At the hybrid DFT (HSE06) level, L12 Fe3Pd shows a calculated band gap of 0.00 eV.